DFT results

GGA-PBEsol run on IrCo2Pt (R-3m, #166) finished: average DOS within approximately ±0.2 eV of the Fermi level = 1.418 states/eV per atom, avg. Fermi velocity vF = 3.145 10⁵ m/s, spin polarisation in the vicinity of the Fermi level = -16.06 %, Voigt–Reuss–Hill shear modulus = 137.6 GPa, VRH Young's modulus = 349.6 GPa, elastic constant C11 = 501.5 GPa
HSE06 hybrid DFT run on Ti5Ru4Zn (P4/mmm, #123), neutral vacancy on the Ti sublattice (site 1 of 3), relative to the pure elements, supercell of 40 atoms (remark: doubtful: it includes the strain energy of another functional's geometry) finished: E_form = 4.58 eV
r2SCAN meta-GGA run on La2Rh3ZnP4 (P-4m2, #115) finished: unit-cell edge length a = 4.222 Å, cell parameter along the c axis = 9.682 Å
PBEsol+DMFT run on (110) RuFeIr4 surface (Pmmm, #47), slab thickness = 6.5 Å finished: largest screened d-shell local moment in the paramagnetic phase = 1.972 μ_B, largest unscreened (instantaneous) d-shell local moment = 2.502 μ_B, quasiparticle mass enhancement = 2.232
vdW-DF-C09 run on (110) Sc5RuPd4 surface (P4/mmm, #123), slab thickness = 9.1 Å (remark: doubtful) finished: average DOS within approximately ±0.2 eV of the Fermi level = 0.609 states/eV per atom
DFT-LDA run on Rb2NiCl5 (I4mm), (100) surface, 7.0 Å film finished: largest single-site spin moment (m_max) = 0.633 μ_B
GGA-PBEsol run on WCoGe (P31m, #157), substitutional As on the Ge site (9-fold site), 1 in every 9 substituted finished: ΔE_sub = -0.41 eV
GGA-PBEsol run on Mg4In4Sn (I4/mmm), (001) surface, 8.8 Å film finished: average DOS within approximately ±0.2 eV of the Fermi level = 0.534 states/eV per atom
HSE06 hybrid DFT run on GeBi2S2Te2 (R3m, #160) finished: computed energy band gap = 1.22 eV
AM05 run on Pb2Sn2Se2STe (Pmm2, #25) finished: computed energy band gap = 0.00 eV
MACE-MPA-0 (machine-learned potential) run on WC-type ruthenium monoboride, substitutional Cd on the Ru site, 1 in every 18 substituted finished: ΔE_sub = 3.22 eV
r2SCAN meta-GGA run on Mg2YBiO6 (R3), W substituting for Bi, 1 in 4 finished: ΔE_sub = -4.80 eV
HSE06 hybrid DFT run on (010) barium metavanadate surface (C2/m, #12), slab thickness = 7.5 Å finished: electron affinity = 3.24 eV
r2SCAN meta-GGA run on Zr2AgIn (P4/mmm, #123), substitutional Cd on the Ag site, 1 in every 8 substituted finished: ΔE_sub = -0.16 eV
r2SCAN+SOC run on (10-11) Mg4Au2In surface (R-3m, #166), slab thickness = 7.9 Å (remark: doubtful) finished: average DOS within approximately ±0.2 eV of the Fermi level = 0.318 states/eV per atom
r2SCAN meta-GGA run on CuSn2GaO4 (C2/m), neutral Cu vacancy, 32-atom cell finished: computed maximum bandgap in the neighbourhood of the Fermi energy = 1.271 eV, computed energy separation between the highest filled and lowest empty states = 0.000 eV